Computed values

| formula | system | theory | remark | shortest edge length of the pseudo-cubic unit cell [Å] | intermediate axis length of the pseudocubic unit cell [Å] | longest pseudocubic axis [Å] |
|---|---|---|---|---|---|---|
| t-phase HfO2 (space group P42/nmc) with 3.12 cation% Sc and 3.12 cation% V | cell and ions relaxed to zero stress, single Hf30ScVO64 SQS cell | LDA | not checked against measurements | 5.002 | 5.004 | 5.095 |
| polar o-HfO2 with 6.25% of the cations replaced by La and 1.56% of the O sites left vacant as compensation | in-plane lattice fixed to the polar phase's (111) plane at +2% biaxial strain, most stable orientation of this phase, one Hf30La2O63 special quasirandom structure | LDA | not checked against measurements | 5.045 | 5.075 | 5.251 |